r2SCAN run on neodymium platinum boride (NdPt3B) (#99) finished: mean Nd Bader volume = 16.7 Å3, mean Pt Bader volume = 19.5 Å3, mean B Bader volume = 6.9 Å3
r2SCAN+rVV10 run on gallium selenide (GaSe2) (#1) finished: mean Ga Bader volume = 14.5 Å3, mean Se Bader volume = 30.0 Å3
r2SCAN run on Sc4MnGe8 (Pmm2) finished: mean Sc Bader volume = 11.6 Å3, mean Mn Bader volume = 14.9 Å3, mean Ge Bader volume = 21.9 Å3
r2SCAN run on gallium rhodium oxide (GaRh3O6) (#10) finished: mean Ga Bader volume = 8.3 Å3, mean Rh Bader volume = 12.8 Å3, mean O Bader volume = 10.2 Å3
r2SCAN+rVV10 run on intermetallic RbBi (#14) finished: mean Rb Bader volume = 32.3 Å3, mean Bi Bader volume = 54.9 Å3
r2SCAN run on intermetallic Sr2Au3Sn (#25) finished: mean Sr Bader volume = 19.0 Å3, mean Au Bader volume = 30.0 Å3, mean Sn Bader volume = 29.7 Å3
r2SCAN+rVV10 run on C42H22N8O2 (#5) finished: mean C Bader volume = 9.7 Å3, mean H Bader volume = 6.3 Å3, mean O Bader volume = 16.1 Å3, mean N Bader volume = 23.2 Å3
r2SCAN+U run on CeBiO2Cl2 (#99) finished: mean Ce Bader volume = 17.9 Å3, mean Bi Bader volume = 18.8 Å3, mean O Bader volume = 12.3 Å3, mean Cl Bader volume = 26.2 Å3
r2SCAN run on intermetallic YSc3Au4 (#166) finished: mean Y Bader volume = 15.2 Å3, mean Sc Bader volume = 11.2 Å3, mean Au Bader volume = 28.6 Å3
r2SCAN run on rubidium hydrogen selenate (#1) finished: mean Rb Bader volume = 26.7 Å3, mean H Bader volume = 1.3 Å3, mean Se Bader volume = 8.8 Å3, mean O Bader volume = 18.2 Å3
r2SCAN+rVV10 run on C13H8Cu2N3O4 (#9) finished: mean Cu Bader volume = 14.0 Å3, mean C Bader volume = 10.0 Å3, mean O Bader volume = 15.0 Å3, mean N Bader volume = 15.6 Å3, mean H Bader volume = 5.8 Å3
r2SCAN run on SrNiSi (Pnma) finished: mean Sr Bader volume = 20.2 Å3, mean Ni Bader volume = 18.8 Å3, mean Si Bader volume = 26.9 Å3
r2SCAN+U run on lanthanum nickel aluminum oxide (La4NiAl3O12) (#139) finished: mean La Bader volume = 16.7 Å3, mean Ni Bader volume = 6.8 Å3, mean Al Bader volume = 3.0 Å3, mean O Bader volume = 11.4 Å3
r2SCAN+rVV10 run on LiCdSBr (#156) finished: mean Li Bader volume = 3.8 Å3, mean Cd Bader volume = 20.7 Å3, mean S Bader volume = 33.1 Å3, mean Br Bader volume = 42.4 Å3
r2SCAN+rVV10 run on C10H16BrCuN4Se2 (#15) finished: mean N Bader volume = 10.9 Å3, mean H Bader volume = 6.2 Å3, mean Cu Bader volume = 19.2 Å3, mean C Bader volume = 9.6 Å3, mean Se Bader volume = 33.8 Å3, mean Br Bader volume = 39.2 Å3
r2SCAN run on intermetallic WMnPt14 (#123) finished: mean W Bader volume = 12.2 Å3, mean Mn Bader volume = 9.4 Å3, mean Pt Bader volume = 15.8 Å3
r2SCAN+rVV10 run on intermetallic CaBi (#194) finished: mean Ca Bader volume = 16.2 Å3, mean Bi Bader volume = 52.2 Å3
r2SCAN run on intermetallic FeCo6Rh (#38) finished: mean Fe Bader volume = 10.6 Å3, mean Co Bader volume = 11.0 Å3, mean Rh Bader volume = 15.2 Å3
r2SCAN run on potassium magnesium palladium fluoride (K2MgPd3F12) (#12) finished: mean K Bader volume = 22.3 Å3, mean Mg Bader volume = 4.4 Å3, mean Pd Bader volume = 13.0 Å3, mean F Bader volume = 15.3 Å3
r2SCAN run on SrRhGe2Si (#107) finished: mean Sr Bader volume = 17.6 Å3, mean Rh Bader volume = 21.6 Å3, mean Ge Bader volume = 19.3 Å3, mean Si Bader volume = 19.3 Å3
r2SCAN run on BaCa3Ag2 (C2/m) finished: mean Ba Bader volume = 33.0 Å3, mean Ca Bader volume = 24.5 Å3, mean Ag Bader volume = 52.4 Å3
r2SCAN run on Ag4Te2S (#12) finished: mean Ag Bader volume = 19.5 Å3, mean Te Bader volume = 31.2 Å3, mean S Bader volume = 22.7 Å3
r2SCAN+rVV10 run on intermetallic SrPdBi (#62) finished: mean Sr Bader volume = 19.5 Å3, mean Pd Bader volume = 25.9 Å3, mean Bi Bader volume = 32.5 Å3
r2SCAN run on intermetallic Mn3RuRh12 (#123) finished: mean Mn Bader volume = 9.9 Å3, mean Ru Bader volume = 13.3 Å3, mean Rh Bader volume = 14.7 Å3
r2SCAN run on hafnium titanium nickel antimonide (Hf3Ti3NiSb2) (#189) finished: mean Hf Bader volume = 17.2 Å3, mean Ti Bader volume = 13.7 Å3, mean Ni Bader volume = 20.9 Å3, mean Sb Bader volume = 29.7 Å3
r2SCAN+rVV10 run on intermetallic La5CoBi2 (#55) finished: mean La Bader volume = 27.6 Å3, mean Co Bader volume = 28.3 Å3, mean Bi Bader volume = 43.2 Å3
r2SCAN run on Pt5SiSb (#123) finished: mean Pt Bader volume = 18.0 Å3, mean Si Bader volume = 7.1 Å3, mean Sb Bader volume = 15.6 Å3
r2SCAN run on intermetallic Pd5Au6In (#65) finished: mean Pd Bader volume = 15.5 Å3, mean Au Bader volume = 17.8 Å3, mean In Bader volume = 14.3 Å3
r2SCAN run on palladium telluride (Pd5Te) (#65) finished: mean Pd Bader volume = 15.5 Å3, mean Te Bader volume = 18.3 Å3
r2SCAN run on KMn(CN)3 (#14) finished: mean K Bader volume = 21.5 Å3, mean Mn Bader volume = 8.8 Å3, mean C Bader volume = 11.2 Å3, mean N Bader volume = 20.2 Å3
r2SCAN run on ordered Ni3Ge0.2Si0.8 (#123) finished: mean Ni Bader volume = 10.4 Å3, mean Ge Bader volume = 12.2 Å3, mean Si Bader volume = 10.7 Å3
r2SCAN run on intermetallic Rh3In3Ga (#166) finished: mean Rh Bader volume = 18.9 Å3, mean In Bader volume = 17.2 Å3, mean Ga Bader volume = 15.1 Å3